Simulation summary

According to DFT-PBEsol, orthorhombic ScLaO₃ has a ΔHf of -3.63 eV/atom. At the optB88-vdW level, cubic PbZrCa₂O₆ [Fm3̄m] (remark: doubtful: it includes the strain energy of another functional's geometry) shows a ΔHf of -2.66 eV/atom. At the DFT-PBEsol level, In3GaN3As [P3m1] (+1% biaxial strain in the (11-20) plane) shows an out-of-plane strain normal to (112̄0) of -1.227 %. According to PBE+D3(BJ), rhombohedral PbGeAs₂ [R3m] has a V/N of 29.8 Å³ per atom. According to GFN1-xTB (tight binding), alpha-Si₃N₄ ([11̄00], [0001] shear strain component = +1.5%) (remark: doubtful) has a hole effective mass mh* harmonically averaged over directions of 2.415 m0. According to DFT-PBEsol, orthorhombic Cu₂Li₂NCl [Immm] ((010) in-plane biaxial strain of +1%) has an a-axis lattice constant of 4.025 angstrom, a lattice parameter b of 8.311 angstrom, a c-axis lattice parameter of 11.54 angstrom, a volumetric mass density of 3.278 g/cm³, an average nearest-neighbor distance of 1.937 angstrom and a d_min(Li–first shell) of 1.993 angstrom. According to LAK, orthorhombic AlWTi [Fmm2] (uniaxially strained by -2.4% along [010], zero transverse strain) has a N(E) within ~0.2 eV of EF of 0.746 states/eV per atom. At the SCAN level, rhombohedral ordered W₀.₅Mo₀.₅C [R3̄m] shows a N(E) within ~0.2 eV of EF of 0.546 states/eV per atom and a Fermi velocity averaged over the Fermi surface of 6.538 10⁵ m/s. According to DFT-r2SCAN, monoclinic SnGeGaSb₃Se₈ [Pm] (remark: doubtful: it includes the strain energy of another functional's geometry) has a ΔHf of -0.15 eV/atom. At the MACE-MPA-0 (machine-learned potential) level, NbRu2Co3 [P3m1] shows an elastic stiffness constant C44 of 56.82 GPa. According to PET-OMAD-S (machine-learned potential), Ag3CuBr4 [R-3m] has a ΔHf of -0.31 eV/atom. According to PET-OMat-S (machine-learned potential), ZrRuBi [P-62m] (at 8 GPa) has a V/N of 19.4 Å³ per atom. At the DFT-r2SCAN level, trigonal SnVSe₄ [P3̄m1] shows a calculated bandgap of 0.00 eV. At the DFT-PBE level, trigonal ordered Mg₂Ge₀.₅Si₀.₅O₄ [P3m1] ((0001) in-plane biaxial strain of +3%, no out-of-plane cell relaxation) shows an average nearest-neighbor distance of 1.842 angstrom, a d_min(Mg–first shell) of 2.089 angstrom and a distance from Mg to its farthest first-shell neighbor of 2.380 angstrom. According to PBE+U, Sr3AgVO6 [R-3c] has a total magnetic moment per atom of 0.00 μ_B/atom. At the DFT-r2SCAN level, CdZn4S5 [P3m1] (-1% biaxial strain in the (0001) plane) shows an effective mass of electrons of 0.24 m0. At the DFT-PBEsol level, orthorhombic VNiAs₂ [Pmn2₁] shows a ΔHf of -0.41 eV/atom. According to SevenNet-l3i5 (machine-learned potential), alpha-cristobalite SiO₂ (uniaxially strained by +2% along [001], zero transverse strain) has an elastic strain energy of 0.902 meV atom⁻¹ and a uniaxial stress σ (positive in tension) of 0.941 GPa. At the WC level, cubic BaTiO3 [Pm-3m] shows a calculated smallest direct gap of 1.880 eV. As measured, it has a band gap of 3.41 eV (thermal gap from high-temperature equilibrium conductivity (above 600 C), conductivity minimum vs PO2). According to DFT-HSE06, monoclinic ordered Sc₀.₂₅Al₀.₂₅In₀.₅N [P2/m] ((001) in-plane biaxial strain of -2%) (remark: doubtful: it includes the strain energy of another functional's geometry) has an elastic strain energy of -0.369 meV atom⁻¹. According to DFT-PBEsol, rhombohedral ScLuO₃ [R3m] (+3% [0001] uniaxial strain) has an elastic strain energy of 5.684 meV atom⁻¹ and a uniaxial stress σ (positive in tension) of 5.021 GPa. At the DFT-PBEsol level, monoclinic RuTi₂LaO₆ [Cm] shows a V/N of 11.8 Å³ per atom. According to PET-OMat-S (machine-learned potential), cubic AlMn [Pm3̄m] (cell parameters taken from MnFe) has a shear modulus (VRH average) of 72.22 GPa, a Young's modulus (Voigt–Reuss–Hill average) of 198.2 GPa, an elastic stiffness constant C11 of 276.9 GPa, an elastic stiffness constant C12 of 250.2 GPa, an elastic stiffness constant C44 of 181.6 GPa and a Poisson's ratio (Voigt–Reuss–Hill average) of 0.372. According to MACE-MPA-0 (machine-learned potential), Zn2HfSnO6 [R3] has a ΔHf of -2.24 eV/atom.